First-principles data

Task: estimate the DFT-PBEsol result for VMoSi2C4 in P3m1 (remark: doubtful).
Answer: resistivity from phonons at 300 K (in the basal plane) 300.9 μΩ cm, resistivity from phonons at 300 K (along c) 220.4 μΩ cm, electron-phonon coupling constant λ 1.978 and electrons' mean free path at 300 K 0.837 nm

Q: What does DFT-PBEsol give for B$_{4}$TaY in P6/mmm, hexagonal (same cell size and shape as YVB$_{4}$)?
A: The resistivity from phonons at 300 K (in the basal plane) is 4.958 μΩ cm, the resistivity from phonons at 300 K (along c) is 9.996 μΩ cm, the electron-phonon coupling constant λ is 0.166 and the electrons' mean free path at 300 K is 33.59 nm.

Task: estimate the DFT (r2SCAN) result for Hf4RhZn in P4/mmm.
Answer: resistivity from phonons at 300 K (in the basal plane) 21.03 μΩ cm, resistivity from phonons at 300 K (along c) 43.73 μΩ cm, electron-phonon coupling constant λ 0.339 and electrons' mean free path at 300 K 6.099 nm

Q: What does DFT (r2SCAN) give for Al$_{8}$Sr$_{3}$Y in P3m1, trigonal?
A: The resistivity from phonons at 300 K (in the basal plane) is 30.81 μΩ cm, the resistivity from phonons at 300 K (along c) is 30.63 μΩ cm, the electron-phonon coupling constant λ is 0.442 and the electrons' mean free path at 300 K is 6.050 nm.